DFT results

tetragonal Co3Pt (space group I4/mmm) by PBE with spin-orbit coupling in second variation -> MCA constant K from DFT-PBE -1.08 MJ/m³, orbital moment at the site with the largest magnetic moment (PBE) 0.074 Bohr magnetons
hexagonal Mn6Pd6Ge5 (space group P-62m) by PBE with spin-orbit coupling in second variation -> MCA constant K from DFT-PBE 0.11 MJ/m³, GGA-PBE anisotropy energy E_MAE per magnetic atom 0.031 meV, orbital moment at the site with the largest magnetic moment (PBE) 0.011 Bohr magnetons
rhombohedral NaOsO3 (space group R-3) by PBE with spin-orbit coupling in second variation -> MCA constant K from DFT-PBE 58.63 MJ/m³, GGA-PBE anisotropy energy E_MAE per magnetic atom 22.527 meV, orbital moment at the site with the largest magnetic moment (PBE) -0.113 Bohr magnetons